Compound; System; Method; Remark; Reaction energy from isolated reactants to isolated products [eV]
threefold-coordinated Si atom with one dangling bond and three Si neighbours, near the interface between HfO₂ and Si(001); 0.7 Å into the Si from interface 2, the lower (001) face of Si against HfO2, total charge 0, reaction: Si• + HCl → Si-Cl + H; HISS; "one path at one site in one model; the bonds that change differ from those named; an end point may not be fully relaxed; not checked against measurements"; 0.25
near-interface Si dangling bond (back bonds: 2 N, 1 O) in Si₂N₂O on Si(001); 3.4 Å into the amorphous Si2N2O from interface 2, total charge 0, reaction: Si• + HF → Si-F + H; RPBE; "one path at one site in one model; an end point may not be fully relaxed; not checked against measurements"; 0.67
interfacial Ge dangling bond (Si₂Ge back-bonds) at SiO₂ on unstrained Si₀.₂₅Ge₀.₇₅(001); 1.4 Å into the Si0.25Ge0.75 from interface 1, total charge 0, reaction: Ge• + HCl → Ge-Cl + H; RPBE; "one path at one site in one model; not checked against measurements"; 2.24
Ge_2O≡Ge dangling bond near the Ge(001)/HfO₂ interface; 0.4 Å into the Ge from interface 2, the lower (001) face of Ge against HfO2, total charge 0, reaction: Ge• + HF → Ge-F + H; r2SCAN+rVV10; "one path at one site in one model; may include a change elsewhere in the stack; not checked against measurements"; 1.39
Si_2O≡Si dangling bond near the Si(001)/Al₂O₃ interface; 0.6 Å into the Si from interface 1, the upper (001) face of Si against Al2O3, total charge 0, reaction: Si• + HF → Si-F + H; r2SCAN+rVV10; "one path at one site in one model; not checked against measurements"; 0.02